Simulation summary

With r2SCAN+rVV10, we obtain for the reaction S-S + NH3 → S-NH2 + H-S of one molecule with one S-S bond in non-crystalline GeS₂ (d(S–S) = 2.06 Å for a single typical bond, attacked S: 1 S, 1 Ge, leaving S: 1 S, 1 Ge, 94° to the bond) (remark: a learned potential made the glass; the highest of 2 saddles; includes a lasting rearrangement of the glass) a zero-point correction to the transition-state energy (relative to the free gas and the empty glass) of 0.11 eV. With r2SCAN+rVV10, we obtain for the reaction Si-H + HCl → Si-Cl + H2 of one molecule with one Si-H bond in a-SiCN:H (21 at.% H, Si₄₆N₃₂C₂₆H₂₈) (one 1.5 Å bond taken as typical, bond lengths at the attacked Si: 1.50 Å to H and 1.78, 1.82, 1.97 Å to C, outgoing H attached to 1 Si) (remark: the glass is a bond-switching model; other bonds change too; this glass's gap and easiest reactions may be those of defects) a zero-point correction to the transition-state energy (relative to the free gas and the empty glass) of 0.03 eV. Calculations on the etch step (*Si)2SiBr2 + Br(g) → (*Si)SiBr3 + *Si• (Br• breaking the Si-Si back bond; once the site has reacted with 1 HBr) on Si(100)-(2×1):H with one H on each dimer atom (1.18 nm^2 surface supercell) with r2SCAN+rVV10 (remark: a structure isn't fully relaxed; its electronic state is in doubt; without the halogen atom's spin-orbit coupling) yield a zero-point correction to the transition-state energy (relative to the separated reactants) of -0.01 eV. With r2SCAN+rVV10, we obtain for the reaction Al-O + H2 → Al-H + H-O of one molecule with one Al-O bond in non-crystalline LaAlO₃ (at one typical 1.76 Å bond of the attacked AlO4 unit, leaving O shared by 2 Al and 1 La, its other bonds at 113° and 125° to this one) (remark: a learned potential made the glass; other bonds change too; the attacked bond doesn't fully break) a zero-point correction to the transition-state energy (relative to the free gas and the empty glass) of 0.15 eV and a zero-point correction to the reaction energy (from the free gas and the empty glass) of 0.25 eV. Calculations on the reaction Si-O + HF → Si-F + H-O of one molecule with one Si-O bond in non-crystalline La₂Si₂O₇ (attack at Si 4-fold coordinated by O, leaving O linked to 1 Si and 2 La at 96° and 108° to the reacting bond, one 1.64 Å bond chosen for low product energy) with r2SCAN+rVV10 (remark: a learned potential made the glass; other bonds change too; the highest of 2 saddles; rough, as the saddle's unstable mode wasn't resolved; a higher saddle may lie on the way) yield a zero-point correction to the transition-state energy (relative to the free gas and the empty glass) of 0.09 eV.